Simulation summary

Task: estimate the PBE result for Ti2NbVS8 (space group Pmmm) (remark: doubtful: it includes the strain energy of another functional's geometry).
Answer: formation energy from the elements -1.0 eV per atom